Q: What does r2SCAN with HSE06 band edges give for In on Sr's site in SrCuInS3 in P21/m (in the growth that favours it most) (remark: further charges may be stable)?
A: The defect formation energy at the valence band maximum (q = -1) is 1.56 eV.

Task: estimate the r²SCAN result for a (021)-oriented surface of orthorhombic EuPdIn2 in Cmcm, No. 63 (Eu termination above In).
Answer: Eu magnetic moment (topmost sites, within atomic spheres) 6.87 Bohr magnetons

Task: estimate the r2SCAN with HSE06 band edges result for brownmillerite Sr2In2O5 in Ima2, No. 46.
Answer: p-type doping limit above the VBM 0.18 eV and n-type pinning energy below the conduction band minimum -0.48 eV

Q: What does r2SCAN+rVV10 give for a (110)-oriented surface of tetragonal ZnMnAl4Se8 in P-4, No. 81 (MnAlSe2 (out of ZnMnAl2Se4) termination above Al2Se4, from the bulk band edges)?
A: The EA is 4.1 eV.

Task: estimate the r2SCAN+rVV10 with HSE06 band edges result for a Cd_i center in monoclinic ordered Cd0.5Zn0.5Te in Cm, No. 8.
Answer: zero-phonon energy for hole capture at a centre of charge +1 1.06 eV, E_rel (h⁺ capture at q = +1) 0.28 eV, mean phonon energy E_ph for capture of a hole by the +1 charge state 17 meV, lower-bound estimate of the Huang–Rhys parameter S for hole trapping in charge state +1 17.0, classical nonradiative hole-trapping barrier (defect charge +1 before capture) 0.52 eV and emission maximum assuming radiative hole capture by a center of charge +1 0.77 eV

Task: estimate the HSE result for a (0001)-oriented surface of O3-NiO2 (O termination above Ni, from the bulk band edges).
Answer: EA 6.9 eV

Q: What does r2SCAN+rVV10 give for a (100)-oriented surface of orthorhombic Mg2CdSeS2 in Cmc2_1, No. 36 (CdSe termination above MgS and, on the other side, MgS termination above MgS)?
A: The average surface energy of the two slab faces is 0.58 J/m², the occupied surface-state energy relative to the VBM is 0.23 eV and the mean tensile surface stress averaged over in-plane directions is 0.3 N/m.

Task: estimate the r2SCAN with HSE06 band edges result for a S_N center in monoclinic La(CN2)Cl in P2_1/m, No. 11 (Wyckoff 2e, x = 0.12, y = 0.25, z = 0.88).
Answer: emission linewidth at 300 K for hole capture by the -1 charge state 0.72 eV

Task: estimate the r2SCAN+rVV10 with HSE06 band edges result for an Ag_Cd center in tetragonal AgCd2InSe4 in I-42m, No. 121.
Answer: E(0/-) - E_VBM 0.16 eV and E_CBM - E(0/-) 1.03 eV

Task: estimate the r²SCAN result for a (10-10)-oriented surface of hexagonal YAlCO in P6_3mc, No. 186 (half a plane of Al2O2 termination above YC, from the bulk band edges).
Answer: ionization potential (IP) 3.7 eV

Task: estimate the r²SCAN result for a (110)-oriented surface of orthorhombic SrCo2Sn8 in Cccm, No. 66 (Sr termination above 2 Sn).
Answer: work function Φ 3.8 eV

Q: What does r²SCAN give for a (100)-oriented surface of orthorhombic KPrF4 in Pnma, No. 62 (half a plane of F termination above 2 F and F)?
A: The surface formation energy is 0.6 J/m².

Q: What does r2SCAN with HSE06 band edges give for Ag vacancy in La2Ag2O2TeSe in P4mm (remark: further charges may be stable)?
A: The E(0/-) - E_VBM is 0.10 eV and the E_CBM - E(0/-) is 1.95 eV.

Task: estimate the r²SCAN result for a self-trapped electron in Sr3Al3Ge2SbO14 in P321.
Answer: E_ST 0.36 eV, level depth from the CBM (E_CBM − E) 2.02 eV, lattice deformation energy 1.66 eV and barrier height for site-to-site hopping 0.36 eV

Q: What does r²SCAN give for a (100)-oriented surface of tolovkite (IrSbS) (SbS termination above Ir)?
A: The surface formation energy is 1.2 J/m².

Q: What does r2SCAN with HSE06 band edges give for an Y_Ca center in aragonite CaCO3 (remark: further charges may be stable)?
A: The E(+/-) - E_VBM is 4.34 eV and the E_CBM - E(+/-) is 1.87 eV.